Calculated properties

formula  case  functional  remark  minimum harmonic wavenumber among the band's modes [1/cm]  harmonic wavenumber of the highest mode in the band [1/cm]
α-cristobalite SiO$_{2}$(101) with a single-silanol density of 4.9 nm⁻²  band of the symmetric C-H stretch of CH3 bonded to C (3 modes per cell) at the reacting site after the step O-H* + Hf(OEt)4 → O-Hf(OEt)3* + EtOH, in-plane cell area of 1.6 nm²  r²SCAN+rVV10  such values missed their lab check in r2SCAN+rVV10; the product may have lower forms  3008  3018